DFT results

Formula	Space group	Theory	Result
PbPa2O7	R-3m, #166	r2SCAN shifted to the HSE06 gap	ordinary refractive index at 589 nm 2.73; refractive index for 589 nm light polarised parallel to the c-axis 2.85
rubidium iron feldspar (RbFeSi3O8)	-	r2SCAN+U shifted to the HSE06 gap	refractive index for 589 nm light polarised at an angle of 10° to the b-axis 1.58; RI at 589 nm (vibration direction 35° from a) 1.59; refractive index at 589 nm at 51° to the c axis 1.60
Na3PrTm2S6	C2/m, #12	r2SCAN shifted to the HSE06 gap	index of refraction at 589 nm for light polarized perpendicular to the ab-plane 2.22; na(589 nm) 2.37; refractive index at 589 nm for light polarized along b 2.37
HgPuCl6	C2/m, #12	r2SCAN+rVV10 shifted to the HSE06 gap	refractive index at 589 nm for light polarized along b 2.00; refractive index at 589 nm at 52° to the c axis 2.18; RI at 589 nm (vibration direction 33° from a) 2.28
Bi3O5	P-1, #2	r2SCAN shifted to the HSE06 gap	index of refraction at 589 nm for light polarized almost perpendicular to the ac-plane 2.43; RI at 589 nm (vibration direction 26° from a) 2.48; refractive index at 589 nm at 25° to the c axis 2.86
Tl2CrCl5	P4/mmm, #123	r2SCAN+U+rVV10 shifted to the HSE06 gap	ordinary refractive index at 589 nm 2.04; refractive index for 589 nm light polarised parallel to the c-axis 2.08
Tl3Sm2TbS6	C2/m, #12	r2SCAN+rVV10 shifted to the HSE06 gap	na(589 nm) 2.76; refractive index at 589 nm for light polarized along b 2.76; index of refraction at 589 nm for light polarized perpendicular to the ab-plane 2.83
C20H20N4O18Tb2	P-1	r2SCAN+rVV10 shifted to the HSE06 gap	RI at 589 nm (vibration direction 24° from a) 1.60; refractive index for 589 nm light polarised at an angle of 40° to the b-axis 1.85; refractive index at 589 nm at 34° to the c axis 2.00
MgAl4S7	Pmn21, #31	r2SCAN shifted to the HSE06 gap	na(589 nm) 2.17; refractive index at 589 nm for light polarized along b 2.12; refractive index for 589 nm light polarised parallel to the c-axis 2.12
MgFe3Cr8O16	P-4m2, #115	r2SCAN+U shifted to the HSE06 gap	ordinary refractive index at 589 nm 2.26; refractive index for 589 nm light polarised parallel to the c-axis 2.18
CdGaIO6	P-31c, #163	r2SCAN shifted to the HSE06 gap	ordinary refractive index at 589 nm 1.96; refractive index for 589 nm light polarised parallel to the c-axis 1.92
BaPuCl4	C2/c, #15	r2SCAN+rVV10 shifted to the HSE06 gap	refractive index at 589 nm for light polarized along b 1.91; refractive index along a* (λ = 589 nm) 1.94; refractive index for 589 nm light polarised parallel to the c-axis 2.58